[r2SCAN+D3(BJ)-ATM] Br₃Ca₃P (Pm3̄m): static dielectric constant = 10
[r2SCAN] CdCsCuSe₂ (Cmme): static dielectric constant = 10
[r2SCAN+D3(BJ)-ATM] Sr₂GeO₄ (strontium orthogermanate) (I4/mmm), under biaxial strain of +2% in the (001) plane: static dielectric constant = 20
[r2SCAN] Mg₂O₇SrTi₂ (Imm2), -2% uniaxial deformation along [100]: static dielectric constant = 88
[r2SCAN] Ag2SiS3 (Cc), -2% uniaxial strain along [010]: static dielectric constant = 9
[PBEsol] F₆PbRb₂Zn (Fm3̄m), external pressure of 2.5 GPa: static dielectric constant = 15
[PBEsol] InSb2O4Br (P4/mmm): static dielectric constant = 28
[PBEsol] RbLiMg3O4 (Cm): static dielectric constant = 9
[PBEsol] Lu₂MgO₆Si (R3̄) (remark: doubtful: two programs disagree under PBEsol): static dielectric constant = 24
[PBEsol] HfO₅Sc₂ (C2/c): static dielectric constant = 21
[r2SCAN] AsO₆SbSr (P312): static dielectric constant = 9
[PBEsol] Ag₂BrCl₅Na₄ (Cmmm): static dielectric constant = 9
[PBEsol] Ca₂F₆Mg (P3̄1m), -1.5% uniaxial deformation along [0001]: static dielectric constant = 7
[r2SCAN] AlLiO₄Zn₂ (I4̄2m): static dielectric constant = 7
[r2SCAN+D3(BJ)] Ba2Ca2O2SeTe (P3m1): static dielectric constant = 10
[PBEsol] CaCd₄Se₆Sr (C2) (remark: doubtful): static dielectric constant = 44